Calculated properties

hexagonal CsGa3(SeO3)2F6 [P63mc] by DFT (r2SCAN) => average Bader volume per Cs atom 35.9 Å3, average Bader volume per Ga atom 6.6 Å3, average Bader volume per Se atom 16.4 Å3, average Bader volume per O atom 15.1 Å3, average Bader volume per F atom 14.0 Å3
Rb10Au4Se [R-3m] by DFT (r2SCAN) => number of electrons per f.u. not assigned to any atom 0.12
triclinic C18H12O4S4 [P-1] by r2SCAN+rVV10 shifted to the HSE06 gap => n at 589 nm along the indicatrix axis 25° from the crystallographic c axis 1.74, refractive index at 589 nm in a direction 24° from the a axis 2.06, refractive index at 589 nm in a direction 47° from the b axis 2.41
orthorhombic K2LiLuAs2 [Ibam] by r2SCAN+rVV10 => magnitude of C_Q(Li) 0.080 MHz, highest NQR transition frequency for Li 0.041 MHz, EFG tensor eigenvalue V_zz for Lu 13.7 ×10²¹ V/m², lutetium electric field gradient (EFG) asymmetry parameter 0.75, magnitude of C_Q(Lu) 1158 MHz, highest NQR transition frequency for Lu 233 MHz
LaAu2Ge [P63/mmc] by DFT (r2SCAN) => interband imaginary permittivity ε″ at 0.5 eV 54, interband imaginary permittivity ε″ at 0.75 eV 32, interband imaginary permittivity ε″ at 1 eV 41, interband imaginary permittivity ε″ at 1.25 eV 21, interband imaginary permittivity ε″ at 1.5 eV 18, interband imaginary permittivity ε″ at 2 eV 13
NiPtAu [I4mm] by DFT (r2SCAN) => EFG tensor eigenvalue V_zz for Ni 4.81 ×10²¹ V/m², nickel electric field gradient (EFG) asymmetry parameter 0.00, magnitude of C_Q(Ni) 18.8 MHz, highest NQR transition frequency for Ni 9.42 MHz
orthorhombic SiSeS [Ima2] by r2SCAN+rVV10 => EFG tensor eigenvalue V_zz for Si -0.36 ×10²¹ V/m², silicon electric field gradient (EFG) asymmetry parameter 0.41, EFG tensor eigenvalue V_zz for Se -31.7 ×10²¹ V/m², selenium electric field gradient (EFG) asymmetry parameter 0.42, EFG tensor eigenvalue V_zz for S -12.8 ×10²¹ V/m², sulfur electric field gradient (EFG) asymmetry parameter 0.67
monoclinic CoRuO4 [P21/c] by r2SCAN+U => elastic stiffness C44 147 GPa, elastic stiffness C55 94.9 GPa, elastic stiffness C66 157 GPa, elastic stiffness C15 40.2 GPa, elastic stiffness C25 -22.2 GPa, elastic stiffness C35 4.4 GPa
orthorhombic HfMnGa [Amm2] by DFT (r2SCAN) => maximum integrated spin magnetization within an atomic sphere 3.33 μ_B
monoclinic La3Pt4Ga7 [C2/m] by DFT (r2SCAN) => real dielectric function ε_1(633 nm) -8.0, ε″(633 nm) 21
ZrMn4Al [F-43m] by DFT (r2SCAN) => Fermi-level DOS projected onto Zr 4d orbitals (per eV per Zr atom) 0.63, Fermi-level DOS projected onto Mn 3d orbitals (per eV per Mn atom) 0.67, Fermi-level DOS projected onto Al 3p orbitals (per eV per Al atom) 0.31
monoclinic FeMo2S4 [C2/c] by DFT (r2SCAN) => calculated direct band gap 0.41 eV
C24H22Cl6N6O4Zn [C2] by r2SCAN+rVV10 => effective mass of holes in the b direction 14 m_e, hole effective mass at 14 degrees from the crystallographic a direction 44 m_e
monoclinic Hf2FeSi2 [C2/m] by DFT (r2SCAN) => calculated electronic band gap 0.00 eV
Ba2Pt6GaP [R-3m] by DFT (r2SCAN) => ΔE_f -0.86 eV/atom
monoclinic K2TeClF5 [P21/c] by DFT (r2SCAN) => Cl 3p PDOS per atom integrated over occupied states 5.8, centre of gravity of the occupied Cl 3p states with respect to the top of the valence band -0.23 eV, F 2p PDOS per atom integrated over occupied states 5.6, centre of gravity of the occupied F 2p states with respect to the top of the valence band -3.70 eV
orthorhombic ScB12C2 [Imma] by DFT (r2SCAN) => magnetic moment 0.00 μB/atom
orthorhombic Li2CeSbS4 [Imma] by hybrid DFT (HSE06) => calculated electronic band gap 2.09 eV
Fe3Al [P4/mmm] by DFT (r2SCAN) => elastic stiffness C11 179 GPa, elastic stiffness C12 174 GPa, elastic stiffness C13 103 GPa, elastic stiffness C33 241 GPa, elastic stiffness C44 93.6 GPa, elastic stiffness C66 131 GPa
Ni3Rh2Ir2 [C2/m] by DFT (r2SCAN) => elastic stiffness C46 -4.4 GPa
CaRhPd2Ga4 [R-3m] by DFT (r2SCAN) => interband imaginary permittivity ε″ at 0.5 eV 46, interband imaginary permittivity ε″ at 0.75 eV 32, interband imaginary permittivity ε″ at 1 eV 23, interband imaginary permittivity ε″ at 1.25 eV 21, interband imaginary permittivity ε″ at 1.5 eV 19, interband imaginary permittivity ε″ at 2 eV 11
orthorhombic SmF3 [Pnma] by DFT (r2SCAN) => m_e* 2.30 m_e
PbMn2F8 [I-42m] by hybrid DFT (HSE06) => calculated direct band gap 3.71 eV, bandgap calculated with spin–orbit coupling (SOC) 3.61 eV
Cs2RbSb2Cl9 [P-3m1], 121Sb Mössbauer spectrum by r2SCAN+rVV10 => Sb isomer shift relative to InSb -9.55 mm/s, eQV_zz(Sb) 2.14 mm/s, EFG tensor eigenvalue V_zz for Sb -4.89 ×10²¹ V/m², antimony electric field gradient (EFG) asymmetry parameter 0.00
triclinic Ag7V18O48 [P1] by r2SCAN+U => energy above the hull (EAH) 1 meV/atom, mass density 4.42 g cm⁻³
orthorhombic PbZrO3 [Imma] by DFT (r2SCAN) => O 2p PDOS per atom integrated over occupied states 4.9, centre of gravity of the occupied O 2p states with respect to the top of the valence band -2.35 eV
tetragonal ZrNiPt2 [I4/mmm] by DFT (r2SCAN) => interband imaginary permittivity ε″ at 0.5 eV 43, interband imaginary permittivity ε″ at 0.75 eV 34, interband imaginary permittivity ε″ at 1 eV 28, interband imaginary permittivity ε″ at 1.25 eV 26, interband imaginary permittivity ε″ at 1.5 eV 22, interband imaginary permittivity ε″ at 2 eV 19
tetragonal MgZrPt4Zn2 [P4/mmm] by DFT (r2SCAN) => ⟨q_Bader⟩(Mg) 1.64 e, ⟨q_Bader⟩(Zr) 1.87 e, ⟨q_Bader⟩(Pt) -1.14 e, ⟨q_Bader⟩(Zn) 0.52 e
Cd(NH3)2F2 [C2/m] by r2SCAN+rVV10 => shortest N–H bond length 1.01 angstrom, shortest H–F bond length 1.86 angstrom, shortest Cd–N bond length 2.25 angstrom
monoclinic Zr2Cr3Fe [C2/m] by DFT (r2SCAN) => EFG tensor eigenvalue V_zz for Zr 1.09 ×10²¹ V/m², zirconium electric field gradient (EFG) asymmetry parameter 0.55, magnitude of C_Q(Zr) 4.63 MHz, highest NQR transition frequency for Zr 1.32 MHz, EFG tensor eigenvalue V_zz for Fe -3.40 ×10²¹ V/m², iron electric field gradient (EFG) asymmetry parameter 0.57
K4Zn2SnGe [Amm2] by DFT (r2SCAN) => band gap pressure coefficient -33.0 meV/GPa, calculated dE_g/d ln V 0.56 eV, calculated dE_g^dir/d ln V 0.71 eV, bulk modulus 17.0 GPa
Cs4Tl3AgBr8 [R-3m] by r2SCAN+rVV10 => ΔE_f -1.37 eV/atom